Simulation summary

Ga4TeS3Se2 (space group #8)
functional: r²SCAN
remark: doubtful: the cell and its end members may not have kept one structure
enthalpy of mixing ΔH_mix from the I41md end members Ga2S2Se and Ga2Te2Se: 4.638 meV/atom